Simulation summary

Bi2CdMnO6 (bismuth cadmium manganese oxide) in R3, rhombohedral / r2SCAN+U, an upper bound / energy gain from the polar distortion -24.5 meV atom⁻¹ / polarization switching barrier 90.3 meV atom⁻¹
Bi2Ge3Se6 in Cm / r2SCAN+D4, an upper bound / energy gain from the polar distortion 10.5 meV atom⁻¹ / polarization switching barrier 14.0 meV atom⁻¹
SnTi6Pb2Sr3O18 in Cm, monoclinic / r2SCAN, an upper bound / energy gain from the polar distortion 27.5 meV atom⁻¹ / polarization switching barrier 27.5 meV atom⁻¹
CoTiO3 (cobalt titanium oxide) in R3c, rhombohedral / r2SCAN, an upper bound / energy gain from the polar distortion 105.5 meV atom⁻¹ / polarization switching barrier 105.5 meV atom⁻¹
V2Ti4Bi3K3O18 in P2, monoclinic / r2SCAN, an upper bound / energy gain from the polar distortion 61.7 meV atom⁻¹ / polarization switching barrier 61.7 meV atom⁻¹
SrTi2SnO6 in I4mm / r2SCAN, an upper bound / energy gain from the polar distortion 46.0 meV atom⁻¹ / polarization switching barrier 46.0 meV atom⁻¹
Cu3Cd6In3Sn2S14 in P1 / r2SCAN+rVV10, an upper bound / energy gain from the polar distortion 6.7 meV atom⁻¹ / polarization switching barrier 77.2 meV atom⁻¹
Bi2Rb3SbF12 in Pna21, orthorhombic / r2SCAN, an upper bound / energy gain from the polar distortion 4.0 meV atom⁻¹ / polarization switching barrier 16.8 meV atom⁻¹
Ge7P16Se7 in Pm, monoclinic / r2SCAN+rVV10, an upper bound / energy gain from the polar distortion 21.8 meV atom⁻¹
BaPbFeNbO6 in Aem2 / r2SCAN+U, an upper bound / energy gain from the polar distortion 3.1 meV atom⁻¹ / polarization switching barrier 3.1 meV atom⁻¹
Li6Mg2Ta5Sb5O30 in P1 / r2SCAN, an upper bound / energy gain from the polar distortion 1.4 meV atom⁻¹ / polarization switching barrier 12.3 meV atom⁻¹
FeO (iron oxide) in C2/m, monoclinic / r2SCAN, an upper bound / energy gain from the polar distortion 0.0 meV atom⁻¹ / polarization switching barrier 0.0 meV atom⁻¹